Calculated properties

Crystal  Symmetry  Case  Method  Result
B2 CoFe  Pm-3m  +4.5% biaxial strain in the (110) plane  BEEF-vdW  μ_orb of the most magnetic element 0.062 μB; E_strained − E_unstrained 43.38 meV atom⁻¹; mean in-plane stress (negative in compression) 12.17 GPa
CdGa4As4Se  R3m  -  DFT (PBEsol)  enthalpy of formation -0.34 eV per atom